Simulation summary

At the LAK on r²SCAN geometries level, a Zn atom (bonded to 4 O at 1.89 to 2.12 Å) in amorphous In-Ga-Zn oxide (In:Ga:Zn = 1:3:6) (defect-free, quenched sample 3) (remark: such values missed their lab check; a learned potential made the glass) shows a ⁶⁷Zn NMR quadrupolar coupling parameter C_Q of 26.0 MHz.

At the LAK on r²SCAN geometries level, a Zn atom (bonded to 4 O; to 5 O without the defect; 2.51 Å from the defect) at an O vacancy holding one H (charge +1; as H on metal; the missing O was bonded to 1 In, 2 Ga and 1 Zn; nearest metals Ga at 1.9 Å, Ga at 2.2 Å, In at 2.3 Å, Zn at 2.5 Å and Ga at 3.0 Å) in amorphous InGaZnO4 of low density (4.75 g/cm³) (remark: such values missed their lab check; a learned potential made the glass) shows a ⁶⁷Zn NMR quadrupolar coupling parameter C_Q of -22.0 MHz.